CaIrGe (space group P4/nmm, No. 129) by DFT (r2SCAN) → Im ε$_{inter}$ at ħω = 3 eV 7.8, Im ε$_{inter}$ at ħω = 5 eV 7.1
NiGaAl (space group Pnma, No. 62) by DFT (r2SCAN) → n(Ni 3d) per atom summed over filled states 8.9, occupied Ni 3d band center relative to the Fermi level -2.55 eV, n(Ga 4s) per atom summed over filled states 1.1, occupied Ga 4s band center relative to the Fermi level -7.14 eV, n(Ga 4p) per atom summed over filled states 2.3, occupied Ga 4p band center relative to the Fermi level -3.78 eV
CaYAuGa (space group P4mm) by DFT (r2SCAN) → ρ × λ (worst axis) 26.3 ×10⁻¹⁶ Ω m²
C10H18Cl3EuN2O5 (space group P-1, no. 2) by r2SCAN+rVV10 → E$_f$ -0.7 eV/atom
CrMnGaN (space group P$\bar{3}$m1, No. 164) by DFT (r2SCAN) → N(E$_F$) 0.46 per eV per atom
PdRhTe4 (space group P2/m) by r2SCAN+rVV10 → calculated electronic band gap 0.0 eV
TiRhCu (space group C2/c) by DFT (r2SCAN) → optical dielectric constant (real part, 633 nm) 13, ε$_2$ at 633 nm 29
La$_2$Y$_4$Sb$_3$N$_2$ (space group I4/mmm, No. 139) by r2SCAN+rVV10 → optical dielectric constant (real part, 633 nm) 8.2, ε$_2$ at 633 nm 6.2